DFT (LDA) run on InCu2Ca (R-3m) finished: volume = 19.4 Å³/atom
hybrid DFT (HSE06) run on Pt2Pd3Cu (P4/mmm), +1.6% uniaxial strain along [100], other dimensions held finished: calculated band gap = 0.00 eV
DFT (r2SCAN) run on TaScC2 (Pmmn) finished: volume = 11.7 Å³/atom
DFT-PBEsol run on Mo4MnGaSe8 (F-43m) finished: lattice constant a = 10.43 Å, density = 6.675 g/cm³, mean distance to the nearest neighbour = 2.374 Å, shortest distance from Mo to its first shell of neighbours = 2.424 Å, longest distance from Mo to its first shell of neighbours = 2.424 Å